Simulation summary

Mg5SeTe4 in I-4m2 (on the lattice of Mg5STe4) was studied in r2SCAN meta-GGA, where its static dielectric constant equals 7.1.
Nb2Ge in P4/nmm was studied in r2SCAN meta-GGA, where its ρλ along the c-axis equals 16.69 10⁻¹⁶ Ω m².
Within DFT (PBEsol), AgNiTi$_4$ in Cmmm (lattice parameters set to Ti$_4$PdAg values) is found to have an electronic DOS in a window of about ±0.2 eV centered on the Fermi energy of 0.681 states/eV per atom.
IrAl3 in Pm-3n was studied in rVV10, where its electronic DOS in a window of about ±0.2 eV centered on the Fermi energy equals 0.201 states/eV per atom.